Simulation summary

When trigonal B<sub>2</sub>AsP(01-11) surface (space group P3m1) is calculated with r²SCAN+rVV10 (remark: may be polar), the specific surface energy is 1.97 J/m².

We ran r²SCAN on hexagonal Sc<sub>2</sub>Co<sub>3</sub>Ge(20-23) surface (space group P6<sub>3</sub>/mmc) and found that its specific surface energy is 1.94 J/m².

When the (110) surface of ZnBeTe2 (space group I-42d) is calculated with r²SCAN, the specific surface energy is 0.37 J/m².

When monoclinic Ag<sub>2</sub>GeTe<sub>3</sub>(011) surface (space group Cc) is calculated with r²SCAN+rVV10 (remark: may be polar), the specific surface energy is 0.45 J/m².